{"formula": "low-density a-InGaZnO4 (ρ = 5.53 g/cm³)", "case": "O atom (bonded to 1 In, 1 Ga and 1 Zn; 3.10 Å from the defect) at an O vacancy (charge 0; the missing O was bonded to 2 In and 2 Ga; nearest metals Ga at 1.7 Å, In at 1.8 Å, In at 2.4 Å, Ga at 2.5 Å and In at 3.3 Å)", "xc": "LAK on r2SCAN geometries", "remark": "such values missed their lab check; a learned potential made the glass", "quadrupole coupling C_Q of ¹⁷O [MHz]": -4.63}